Calculated properties

With DD-RSH-CAM, we obtain for interstitial Ti in rutile GeO2 (P42/mnm) a minimum Ti–O interatomic distance in charge state +4 of 1.77 angstrom, a minimum Ti–O interatomic distance in charge state +3 of 1.86 angstrom, a minimum Ti–O interatomic distance in charge state +2 of 1.82 angstrom and a minimum Ti–O interatomic distance in charge state +1 of 1.87 angstrom.